Simulation summary

formula, symmetry, system, functional, bulk resistivity at room temperature [μΩ cm]
Ti6LiAs2, P-62m, -, DFT-r2SCAN, 109
Ba2GeAl, "R3m, #160", -, DFT-r2SCAN, 53
Zr2CTe, "P63/mmc, #194", cell parameters taken from Zr2BTe, DFT-r2SCAN, 27
V2NbCN2, "Imm2, #44", -, DFT-PBEsol, 27
ordered Hf1.5Zr0.5NS, "P3m1, #156", cell parameters taken from Hf3ZrC2S2, DFT-PBEsol, 28
BaLaPd2P2, "P-3m1, #164", -, DFT-r2SCAN, 24
HfZrTiN3, "P-6m2, #187", -, DFT-r2SCAN, 26
VMo2, "P-3m1, #164", -, DFT-PBEsol, 5